Simulation summary

Crystal	Case	Method	Remark	Result
pair of neutral Cl and Ga atoms in vacuum	lowest electronic state found, head-on collision, by centre-of-mass energy	scalar-relativistic CCSD(T)	not checked against measurements	distance of closest approach at 1 eV 1.601 Å; distance of closest approach at 3 eV 1.543 Å; distance of closest approach at 10 eV 1.409 Å; distance of closest approach at 30 eV 1.213 Å; distance of closest approach at 100 eV 0.942 Å; distance of closest approach at 300 eV 0.710 Å
an isolated pair of neutral Sc and Os atoms	lowest electronic state found, head-on collision, by centre-of-mass energy	scalar-relativistic r2SCAN	not checked against measurements	distance of closest approach at 300 eV 0.841 Å; distance of closest approach at 1000 eV 0.624 Å; distance of closest approach at 3000 eV 0.4448 Å
pair of neutral S and Ru atoms in vacuum	lowest electronic state found, head-on collision, by centre-of-mass energy	scalar-relativistic MP2	not checked against measurements; less sure, as one determinant describes the pair poorly	distance of closest approach at 300 eV 0.785 Å
an isolated pair of neutral Ni and Cu atoms	lowest electronic state found, head-on collision, by centre-of-mass energy	scalar-relativistic ωB97M-V	not checked against measurements	distance of closest approach at 1000 eV 0.531 Å; distance of closest approach at 3000 eV 0.3802 Å
pair of neutral Cu and Rb atoms in vacuum	lowest electronic state found, head-on collision, by centre-of-mass energy	scalar-relativistic r2SCAN	not checked against measurements	distance of closest approach at 1000 eV 0.594 Å; distance of closest approach at 3000 eV 0.413 Å
pair of neutral Al and Ba atoms in vacuum	lowest electronic state found, head-on collision, by centre-of-mass energy	scalar-relativistic Hartree-Fock	not checked against measurements	distance of closest approach at 1000 eV 0.556 Å; distance of closest approach at 3000 eV 0.372 Å
pair of neutral K and Xe atoms in vacuum	lowest electronic state found, head-on collision, by centre-of-mass energy	scalar-relativistic Hartree-Fock	not checked against measurements	distance of closest approach at 1000 eV 0.609 Å; distance of closest approach at 3000 eV 0.4136 Å
pair of neutral Sc and Cu atoms in vacuum	lowest electronic state found, head-on collision, by centre-of-mass energy	scalar-relativistic Hartree-Fock	not checked against measurements	distance of closest approach at 1000 eV 0.514 Å; distance of closest approach at 3000 eV 0.3488 Å
an isolated pair of neutral La and W atoms	lowest electronic state found, head-on collision, by centre-of-mass energy	scalar-relativistic CCSD(T)	not checked against measurements; lacks spin-orbit coupling, which matters here	distance of closest approach at 1 eV 1.884 Å; distance of closest approach at 3 eV 1.824 Å; distance of closest approach at 10 eV 1.684 Å; distance of closest approach at 30 eV 1.498 Å; distance of closest approach at 100 eV 1.249 Å
neutral Re atom interacting with a second neutral Re atom in vacuum	lowest electronic state found, head-on collision, by centre-of-mass energy	scalar-relativistic LDA	not checked against measurements	distance of closest approach at 300 eV 0.981 Å; distance of closest approach at 1000 eV 0.760 Å; distance of closest approach at 3000 eV 0.579 Å
pair of neutral H and Ni atoms in vacuum	lowest electronic state found, head-on collision, by centre-of-mass energy	scalar-relativistic CCSD(T)	not checked against measurements	distance of closest approach at 1 eV 0.977 Å; distance of closest approach at 3 eV 0.909 Å; distance of closest approach at 10 eV 0.770 Å; distance of closest approach at 30 eV 0.600 Å; distance of closest approach at 100 eV 0.4191 Å; distance of closest approach at 300 eV 0.2812 Å
pair of neutral Be and Ne atoms in vacuum	lowest electronic state found, head-on collision, by centre-of-mass energy	scalar-relativistic CCSD(T)	not checked against measurements	distance of closest approach at 1 eV 1.790 Å; distance of closest approach at 3 eV 1.280 Å; distance of closest approach at 10 eV 0.987 Å; distance of closest approach at 30 eV 0.778 Å; distance of closest approach at 100 eV 0.566 Å; distance of closest approach at 300 eV 0.3635 Å
pair of neutral Be and V atoms in vacuum	lowest electronic state found, head-on collision, by centre-of-mass energy	scalar-relativistic CCSD(T)	not checked against measurements; less sure, as one determinant describes the pair poorly	distance of closest approach at 10 eV 1.161 Å
pair of neutral B and Mg atoms in vacuum	lowest electronic state found, head-on collision, by centre-of-mass energy	scalar-relativistic PBE0	not checked against measurements	distance of closest approach at 1 eV 1.733 Å; distance of closest approach at 3 eV 1.540 Å; distance of closest approach at 10 eV 1.253 Å; distance of closest approach at 30 eV 0.916 Å; distance of closest approach at 100 eV 0.625 Å; distance of closest approach at 300 eV 0.4293 Å
pair of neutral Hf and Ta atoms in vacuum	lowest electronic state found, head-on collision, by centre-of-mass energy	scalar-relativistic Hartree-Fock	not checked against measurements	distance of closest approach at 300 eV 0.973 Å; distance of closest approach at 1000 eV 0.749 Å; distance of closest approach at 3000 eV 0.572 Å
pair of neutral Ga and Cd atoms in vacuum	lowest electronic state found, head-on collision, by centre-of-mass energy	scalar-relativistic PBE0	not checked against measurements	distance of closest approach at 1 eV 2.137 Å; distance of closest approach at 3 eV 1.928 Å; distance of closest approach at 10 eV 1.650 Å; distance of closest approach at 30 eV 1.388 Å; distance of closest approach at 100 eV 1.115 Å; distance of closest approach at 300 eV 0.877 Å
pair of neutral Ne and Re atoms in vacuum	lowest electronic state found, head-on collision, by centre-of-mass energy	scalar-relativistic CCSD(T)	not checked against measurements	distance of closest approach at 300 eV 0.721 Å
pair of neutral Cr and Cu atoms in vacuum	lowest electronic state found, head-on collision, by centre-of-mass energy	scalar-relativistic MP2	not checked against measurements; less sure, as one determinant describes the pair poorly	distance of closest approach at 3 eV 1.677 Å; distance of closest approach at 10 eV 1.436 Å; distance of closest approach at 30 eV 1.193 Å; distance of closest approach at 100 eV 0.940 Å
pair of neutral P and Cs atoms in vacuum	lowest electronic state found, head-on collision, by centre-of-mass energy	scalar-relativistic Hartree-Fock	not checked against measurements	distance of closest approach at 1000 eV 0.579 Å; distance of closest approach at 3000 eV 0.3871 Å
pair of neutral K and Sn atoms in vacuum	lowest electronic state found, head-on collision, by centre-of-mass energy	scalar-relativistic LDA	not checked against measurements	distance of closest approach at 1 eV 2.239 Å; distance of closest approach at 3 eV 2.034 Å; distance of closest approach at 10 eV 1.726 Å; distance of closest approach at 30 eV 1.434 Å; distance of closest approach at 100 eV 1.114 Å; distance of closest approach at 300 eV 0.838 Å
an isolated pair of neutral Al and I atoms	lowest electronic state found, head-on collision, by centre-of-mass energy	scalar-relativistic CCSD(T)	not checked against measurements; less sure, as one determinant describes the pair poorly	distance of closest approach at 1000 eV 0.549 Å
pair of neutral Na and Hg atoms in vacuum	lowest electronic state found, head-on collision, by centre-of-mass energy	scalar-relativistic LDA	not checked against measurements	distance of closest approach at 1000 eV 0.547 Å; distance of closest approach at 3000 eV 0.3759 Å
an isolated pair of neutral Fe and Cu atoms	lowest electronic state found, head-on collision, by centre-of-mass energy	scalar-relativistic r2SCAN	not checked against measurements	distance of closest approach at 1000 eV 0.525 Å; distance of closest approach at 3000 eV 0.3736 Å
an isolated pair of neutral Sc and Ni atoms	lowest electronic state found, head-on collision, by centre-of-mass energy	scalar-relativistic r2SCAN	not checked against measurements	distance of closest approach at 1000 eV 0.510 Å; distance of closest approach at 3000 eV 0.3442 Å